According to CCSD(T)//ωB97X-D3(BJ), the gas-phase dissociative electron attachment e⁻ + GeF(OH) → GeF⁻ + OH (remark: not checked against measurements) has a minimum energy thermochemically required for the reaction at 0 K of 3.69 eV.
According to RPBE, the Σ9 (114)[11̄0] symmetric tilt boundary in fcc Ir (remark: not checked against measurements; a lower structure may exist; the work of separation may be too high; may not be converged) has a work of separation, W_sep of 3.98 J m-2.
According to scalar-relativistic CCSD(T), an isolated pair of neutral K and Te atoms (lowest electronic state found, classical scattering by the repulsive part of the potential, by centre-of-mass energy) (remark: not checked against measurements) has a σm at 100 eV of 4.94 Å², a σm at 300 eV of 2.90 Å², a σm at 1000 eV of 1.45 Å² and a σm at 3000 eV of 0.708 Å².
According to PBE0-D3(BJ), gaseous IrCl4 (remark: a ground state's spin is unsure) has a molecular dipole of 0.00 D, a HOMO energy, E_HOMO of -8.72 eV, a computed ΔE_HOMO-LUMO of 2.99 eV, a zero point energy of 13.2 kJ mol⁻¹, an absolute entropy at 298 K (standard state) of 379 J/(mol K) and a harmonic wavenumber of the most intense infrared absorption of 400 1/cm.
At the r²SCAN+rVV10 level, initially bare rutile TiO2(110), after replacing 0.9 O per nm² by 2 Br each (1.15 nm² cell) (remark: a rebuilt layer, which a real surface needn't reach; sensitive to the slab's thickness) shows an avg. Bader partial charge, added Br on 2 Ti of -0.58 e and a mean Br-Ti bond length for added Br bonded to 2 Ti of 2.616 Å.
At the r²SCAN level, a Ga atom (bonded to 4 O; to 5 O without the defect; 3.81 Å from the defect) at an O vacancy (charge 0; the missing O was bonded to 3 Ga; nearest metals Ga at 1.6 Å, Ga at 1.6 Å, Ga at 3.0 Å, Ga at 3.1 Å and Ga at 3.8 Å) in amorphous Ga2O3 (remark: such values missed their lab check; a learned potential made the glass) shows a ⁷¹Ga quadrupole coupling constant (C_Q) of -25.7 MHz and a η (EFG) of 0.27.
At the PBEsol (partly with r²SCAN force constants) + T-matrix level, Cr(C) in diamond (carbon) (charge-neutral, N↑ − N↓ = 2) (remark: not checked against measurements; leaves out scattering by the defect's spin or reorientation; from a small supercell, whose images affect the defect strongly) shows a phonon-scattering resonance frequency f_res of 6.8 THz.
According to r²SCAN+rVV10, a stack of α-In2Se3-type Ga2Se3 (fourfold side up), α-In2Se3-type Ga2Se3 (fourfold side down) and α-In2Se3-type Ga2Se3 (fourfold side down) (bottom to top) in AcBbA BaAcB AbBcA stacking (sites labeled bottom to top, uppercase for anions and lowercase for cations) (remark: not checked against measurements; rough, as the gap is nearly or fully closed) has a VBM energy at 0.32 of the Γ→M path referenced to the vacuum level above of -6.372 eV, a contribution of layer 1 from the bottom to the valence band maximum of 0.00 %, a contribution of layer 2 from the bottom to the valence band maximum of 0.00 %, a contribution of layer 3 from the bottom to the valence band maximum of 100 %, an E_CBM(Γ) − E_vac (top side) of -6.246 eV and a share of the CBM partial charge density in layer 1 from the bottom of 49 %.
According to B3LYP-D4/C-PCM, the first transition state in the aqueous cleavage of the Si-O bond of Si(CH2NH2)(OH)2-OSiH3 (a cluster model of a low-k film or a silane's monolayer) by HF2⁻ (3 further explicit waters, etchant at 1 mol/L, associative path; at this point: Si-F forms) has a Si-O bond distance (bond to the leaving group) of 1.674 Å, a magnitude of the imaginary wavenumber of 163 1/cm, an interatomic distance r(Si-F) for the developing bond of 2.244 Å and an attack angle relative to the bond to the leaving group of 175 deg.
According to ωB97M-V/C-PCM//B3LYP-D4 with no outer waters and a literature proton hydration energy, the aqueous equilibrium [OsO4(OH)]⁻ + H2O ⇌ [OsO4(OH)2]²⁻ + H⁺ (remark: the same calculation in ωB97M-V/SMD missed its lab check) has a pK_a at 25 °C of 25.7.
At the r²SCAN level, Cu (copper) [No. 225] (pulled along [100] under a steady isostatic pressure of 4 GPa, otherwise free to deform, stress and strain zeroed after pressurization) (remark: past the first instability in r2SCAN) shows a deformation enthalpy at 10% elongation of 36.3 meV per atom, a deformation enthalpy at 12.5% elongation of 57.5 meV per atom, a deformation enthalpy at 15% elongation of 83.3 meV per atom, a deformation enthalpy at 17.5% elongation of 113.8 meV per atom, a deformation enthalpy at 20% elongation of 148.3 meV per atom and a deformation enthalpy at 22.5% elongation of 186.5 meV per atom.
At the optB88-vdW//rev-vdW-DF2 level, adsorbed RhCl(CO)₂ on Rh(111) (remark: the same calculation in rev-vdW-DF2 missed its lab check) shows an adsorption energy E_ads (negative = bound) of -3.53 eV and a formation energy E_f with respect to solid rhodium and gaseous CH₄, H₂O, HCl and H₂ of 1.25 eV.